The V(Cu)–Cl(O) pair in Cu2O (copper(I) oxide) (#224) (ground-state structure at each charge state q) was studied in HSE06 hybrid DFT (remark: not checked against measurements), where its defect relaxation volume for q = 0 equals 4.5 Å³, its strain derivative of the formation energy in charge state 0 under tensile biaxial strain in the (001) plane equals -10 meV/%, its lowest slope of formation energy vs. tensile strain among defect orientations, uniaxial stress along [110], charge 0 equals -7 meV/% and its dE_f/dε for uniaxial stress ∥ [110] (ε > 0 in tension, q = 0, max. over orientations) equals 0 meV/%.
Within r2SCAN with half a core hole, the O atom (of those within 4 Å) whose 1s level changes most at an O vacancy (charge +2) in amorphous InGaZnO4 of low density (5.53 g/cm³) (remark: such values missed their lab check; a learned potential made the glass; some sites include a lasting rearrangement of the glass) is found to have a site-to-site scatter of the normalized first moment of the O K-edge absorption spectrum (1σ, 33 sites) of 0.32 eV, a centroid of the O K-edge X-ray absorption spectrum from 528 to 548 eV, broadened by 1 eV, aligned to the experimental peak of ZnO and averaged over the 3 O sites coordinated by 1 Ga and 3 Zn of 538.93 eV, a centroid of the O K-edge X-ray absorption spectrum from 528 to 548 eV, broadened by 1 eV, aligned to the experimental peak of ZnO and averaged over the 5 O sites coordinated by 2 In and 1 Ga of 538.59 eV, a spectral center of mass of the oxygen K-edge XAS within 528–548 eV, after 1 eV broadening and alignment to the measured ZnO peak, mean over the 3 oxygen sites whose bonded neighbors are 2 indium, 1 gallium and 1 zinc of 538.31 eV, a spectral center of mass of the oxygen K-edge XAS within 528–548 eV, after 1 eV broadening and alignment to the measured ZnO peak, mean over the 4 oxygen sites whose bonded neighbors are 1 indium, 1 gallium and 1 zinc of 538.64 eV and a spectral center of mass of the oxygen K-edge XAS within 528–548 eV, after 1 eV broadening and alignment to the measured ZnO peak, mean over the 4 oxygen sites whose bonded neighbors are 1 indium, 1 gallium and 2 zinc of 538.66 eV.
Br migration by the interstitial mechanism in TiAl (P4/mmm) was studied in r2SCAN meta-GGA (remark: not checked against measurements; run without spin, though r2SCAN would give the crystal moments), where its classical energy barrier to three-dimensional migration (no ZPE) equals 1.72 eV and its migration energy for three-dimensional diffusion including zero-point energy equals 1.70 eV.
A C atom (bonded to O and Cr, and to 3 Mo of the surface; one of 3 alike) of intact adsorbed Cr(CO)6 on bare Mo(110) (coverage 0.89 per nm²) was studied in r2SCAN+rVV10, where its C-O bond distance equals 1.35 Å, its C-Cr bond distance equals 2.03 Å, its min. C-Mo bond length (to surface) equals 2.13 Å, its longest C–Mo bond length to the surface equals 2.30 Å and its height along the surface normal, measured from the adsorbate-free slab's topmost heavy atom equals 1.4 Å.
Within r2SCAN meta-GGA, Nb(Mg) in normal spinel magnesium aluminate (remark: the spin is unsure) is found to have an unpaired-spin count for q = +3 of 0.0, an unpaired-spin count for q = +2 of 1, an unpaired-spin count for q = +1 of 2, an unpaired-spin count for q = 0 of 3, an unpaired-spin count for q = -2 of 3 and a Nb site-projected magnetic moment inside the PAW augmentation sphere, defect charge +2 of 0.79 μB.
A Ga atom (bonded to 4 O; 3.28 Å from the defect) at interstitial H (charge -1; as a hydroxyl; nearest metals Ga at 2.4 Å, Ga at 2.5 Å, Ga at 2.8 Å, In at 2.9 Å and In at 3.2 Å) in amorphous In-Ga mixed oxide with a molar In-to-Ga ratio of 1:2 was studied in r2SCAN meta-GGA (remark: not checked against measurements; a learned potential made the glass; metals trap two of the electrons, and in HSE06 such forms are almost never as stable as charge +1; includes a lasting rearrangement of the glass; without the cell's charged background, about 0.2 eV higher per unit of positive charge; with the core hole its sign may differ), where its initial-state contribution to the Ga 1s binding energy shift from the average over Ga atoms in the defect-free film equals 0.15 eV and its Ga 1s binding energy shift without final-state effects, relative to the same atom in the absence of the defect equals -0.26 eV.
Within HSE06 hybrid DFT, the V(O)–Y(Zr) pair in zircon-type ZrSiO4 (charge 0, spin 1/2, about Cs symmetry, nucleus: O with 1 Si at 1.62 Å, 1 Zr at 2.12 Å and 1 Y at 2.34 Å, 3.53 Å from the atom with the most spin, mean of 2 alike) (remark: this charge is never the stable one) is found to have a ¹⁷O isotropic hyperfine coupling constant of -4.02 MHz, a ¹⁷O dipolar hyperfine coupling T (A∥ = a_iso + 2T) of -1.77 MHz, a ¹⁷O quadrupole coupling constant of -3.19 MHz, a η_Q of 0.12, an atomic spin population (Voronoi partitioning) of 0.018 electrons and a s-orbital spin population in the atom's PAW sphere of 0.001 electrons.
Within DFT-LDA, antipolar orthorhombic (Pbca) HfO2 with Y on 6.25% of the cation sites and compensating vacancies on 1.56% of the O sites (clamped to the polar phase's (111) plane at +1% biaxial strain, in its own lowest orientation, one quasi-random Hf30Y2O63 cell) (remark: not checked against measurements) is found to have a smallest of the three pseudocubic lattice parameters of 5.019 Å, a second-longest pseudocubic lattice parameter of 5.041 Å and a longest pseudocubic lattice parameter of 5.199 Å.